{"formula": "C", "sg": "R-3", "xc": "r²SCAN+D3(BJ)-ATM", "remark": "doubtful: it includes the strain energy of another functional's geometry", "energy relative to the diamond cubic phase [meV/atom]": 862.3}
{"formula": "hexagonal diamond silicon", "sg": "#194", "xc": "DFT-LDA", "remark": "doubtful: it includes the strain energy of another functional's geometry", "energy relative to the diamond cubic phase [meV/atom]": 9.52}
{"formula": "tin", "sg": "#206", "xc": "GFN1-xTB (tight binding)", "energy relative to the diamond cubic phase [meV/atom]": 62.12}